DFT results

1. slab model of the tetragonal ZrO₂ (001) surface (P42/nmc, free-standing, 6 cation layers), bare surfaces, 1 × 2 lateral supercell, indices for lattice parameters 3.6, 3.6 and 5.2 Å: HSE06 on r2SCAN+rVV10 geometries (remark: not checked against measurements; the k-mesh can miss a band edge) ionisation potential averaged over the two faces 8.33 eV, EA (average of both surfaces) 3.32 eV, calculated E_gap (counting any surface states) 5.0 eV
2. a free-standing (001) film of 6 cation layers cut from tetragonal (P42/nmc) HfO2, indexed on a 3.6 × 3.6 × 5.2 Å cell, 2×1 cell, bare: one-shot HSE06 on r2SCAN+rVV10 orbitals and geometries (remark: not checked against measurements; it may have no barrier to the lower form; only metastable; the k-mesh can miss a band edge) ionisation potential averaged over the two faces 8.46 eV, EA (average of both surfaces) 2.89 eV, calculated E_gap (counting any surface states) 5.6 eV
3. slab model of the tetragonal Hf₀.₅Zr₀.₅O₂ (001) surface (P42/nmc, free-standing, 6 cation layers), uncapped, 2×1 surface supercell, Hf and Zr each occupying every other cation plane, face indexed on a 3.6 × 3.6 × 5.2 Å lattice: one-shot HSE06 on r2SCAN+rVV10 orbitals and geometries (remark: this method missed its lab check; it may have no barrier to the lower form; only metastable; the k-mesh can miss a band edge) ionization energy from the bulk VBM averaged over both surfaces 8.93 eV
4. cubic MgO (110) slab model (rock salt, Fm-3m, 10 cation layers, no substrate), under +2% biaxial strain, clean surfaces: r2SCAN+rVV10 (remark: the same calculation in HSE06 missed its lab check; the k-mesh can miss a band edge) ionization energy from the bulk VBM averaged over both surfaces 5.73 eV
5. unsupported ultrathin film of alpha-phase Al₂O₃ (corundum, R-3c) consisting of 8 cation layers parallel to (0001), Miller indices referred to a 4.8 × 4.8 × 13.0 Å cell, under +2% biaxial strain, clean surfaces: one-shot HSE06 on r2SCAN+rVV10 orbitals and geometries (remark: this method missed its lab check; the k-mesh can miss a band edge) ionization energy from the bulk VBM averaged over both surfaces 7.74 eV
6. unsupported (001) slab of rutile TiO₂ (space group P42/mnm) containing 3 cation layers, symmetry-restricted, without adsorbates: one-shot HSE06 on r2SCAN+rVV10 orbitals and geometries (remark: this method missed its lab check; keeps its phase only while its symmetry is held; the k-mesh can miss a band edge) ionization energy from the bulk VBM averaged over both surfaces 6.50 eV
7. 10-cation-layer free-standing (11-20) slab of hexagonal wurtzite ZnO (P63mc), double-sided H₂O adsorption, 2 per side per 29 Å² cell: one-shot HSE06 on r2SCAN+rVV10 orbitals and geometries (remark: this method missed its lab check; sensitive to the arrangement of H; the k-mesh can miss a band edge) ionisation energy from the bulk band edge (face with the higher vacuum level) 6.76 eV, ionization energy from the bulk VBM at the surface with the lower vacuum level 6.73 eV
8. unsupported (001) slab of rutile SnO₂ (space group P42/mnm) containing 16 cation layers, no adsorbates: r2SCAN+rVV10 (remark: the same calculation in HSE06 missed its lab check; the k-mesh can miss a band edge) ionization energy from the bulk VBM averaged over both surfaces 6.59 eV
9. free-standing (111)-cut slab of CaF₂-type CeO₂ (Fm-3m) containing 5 cation planes, double-sided H₂O adsorption, 5 per side per 51 Å² cell: one-shot HSE06 on r2SCAN+rVV10 orbitals and geometries (remark: this method missed its lab check; some molecules are loosely bound and turn easily; sensitive to the arrangement of H; the k-mesh can miss a band edge) ionization energy from the bulk VBM averaged over both surfaces 6.83 eV
10. free-standing GeO₂(001) (α-PbO₂-type parent phase, Pbcn, No. 60, thickness of 8 cation layers), indices based on a 4.3 × 5.3 × 4.8 Å unit cell, bare surfaces: one-shot HSE06 on r2SCAN+rVV10 orbitals and geometries (remark: not checked against measurements; the k-mesh can miss a band edge) ionisation potential averaged over the two faces 8.80 eV, EA (average of both surfaces) 4.84 eV, calculated E_gap (counting any surface states) 4.0 eV
11. isolated slab with 6 metal-atom layers built from bulk ferroelectric Pca21 HfO₂ in the (001) orientation, polar axis c, 1×2 cell, with 2 × (OH⁻ added on the positive face and H⁺ added on the negative face), doped with 1 Ta for Hf and 1 N for O per 52 Å² cell, dopants in the outermost cation layer at the polarization's negative face: one-shot HSE06 on r2SCAN+rVV10 orbitals and geometries (remark: not checked against measurements; includes a lasting rearrangement of the host; sensitive to the arrangement of H; the k-mesh can miss a band edge) ionization energy (IE) of the surface toward which the polarization points 7.61 eV, ionisation potential at the negatively polarised face 8.04 eV, χ (P⁺ surface) 1.99 eV, electron affinity χ of the negatively poled surface 2.42 eV, calculated E_gap (counting any surface states) 5.6 eV
12. a free-standing (101) film of 6 cation layers cut from tetragonal (P42/nmc) HfO2, indexed on a 3.6 × 3.6 × 5.2 Å cell, bare, doped with 2 Gd for Hf and 1 O vacancy per 45 Å² cell, dopants in the second cation layer: one-shot HSE06 on r2SCAN+rVV10 orbitals and geometries (remark: not checked against measurements; the doped film is only metastable; the k-mesh can miss a band edge; 4f levels left out) ionization energy of the surface near the dopants 6.68 eV, IP (far surface) 7.90 eV, E_vac − E_CBM at the surface near the dopants 1.62 eV, depth of the conduction band minimum below the vacuum level of the far face 2.84 eV, calculated E_gap (counting any surface states) 5.1 eV
13. isolated slab with 6 metal-atom layers built from bulk ferroelectric Pca21 HfO₂ in the (001) orientation, polar axis [001], 1×2 slab with 2 OH⁻ added to the positively poled face and 2 H⁺ to the negatively poled face, 2 Hf replaced by Lu and 1 O removed per 52 Å² cell, Lu in the outermost cation layer of the negatively poled face: one-shot HSE06 on r2SCAN+rVV10 orbitals and geometries (remark: not checked against measurements; sensitive to the arrangement of H; the k-mesh can miss a band edge; 4f levels left out) ionization energy (IE) of the surface toward which the polarization points 7.51 eV, ionisation potential at the negatively polarised face 6.25 eV, χ (P⁺ surface) 2.81 eV, electron affinity χ of the negatively poled surface 1.54 eV, calculated E_gap (counting any surface states) 4.7 eV
14. a free-standing (101) film of 6 cation layers cut from tetragonal (P42/nmc) HfO2, indexed on a 3.6 × 3.6 × 5.2 Å cell, bare, doped with 2 Sm for Hf and 1 O vacancy per 45 Å² cell, dopants in the second cation layer: one-shot HSE06 on r2SCAN+rVV10 orbitals and geometries (remark: not checked against measurements; the doped film is only metastable; the k-mesh can miss a band edge; 4f levels left out) ionization energy of the surface near the dopants 6.60 eV, IP (far surface) 7.90 eV, E_vac − E_CBM at the surface near the dopants 1.66 eV, depth of the conduction band minimum below the vacuum level of the far face 2.97 eV, calculated E_gap (counting any surface states) 4.9 eV